RuCp2 adsorbate on the bare Co(0001) surface, coverage 1.19 per nm², intact by rev-vdW-DF2 (remark: partly dissociated, with a bond stretched by over 18%; at best metastable, as a reacted form is lower in r2SCAN+rVV10) => shortest bond from adsorbate Ru to surface Co 2.36 Å